Computed values

InGa3Al2P2As4 (space group P1, triclinic) by DFT-LDA → volume 22.2 Å³ per atom